Computed values

According to MACE-MPA-0 (machine-learned potential), ScAgS2 (No. 156) has an average volume per atom of 21.3 Å3/atom.
At the DFT-r2SCAN level, Ge7S6Se (No. 148) shows an average volume per atom of 20.7 Å3/atom.
According to r2SCAN+rVV10, Sc2NbSbO8 (No. 65) has an average volume per atom of 11.9 Å3/atom.
According to DFT-HSE06, YbPd2Pt (No. 123) (-1.6% biaxial strain in the (001) plane) has an average volume per atom of 17.1 Å3/atom.
At the DFT-PBEsol level, Cd5MgS3Se3 (No. 156) shows an average volume per atom of 26.1 Å3/atom.
At the optPBE-vdW level, Zn4SeSTe2 (Aem2) shows an average volume per atom of 25.8 Å3/atom.
At the rVV10 level, C18H12N2Se2 (No. 5) shows an average volume per atom of 11.0 Å3/atom.
According to PET-OMat-S (machine-learned potential), Mg3CdF8 (Cmmm) has an average volume per atom of 12.5 Å3/atom.